DFT results

MnIr2Al3 (P4/mmm) by DFT (r2SCAN) → shortest Ir–Al distance 2.58 Å, shortest Mn–Al distance 2.65 Å
CuBrCl (Cm) by r2SCAN+rVV10 → shortest Cu–Cl distance 2.28 Å, shortest Cu–Br distance 2.41 Å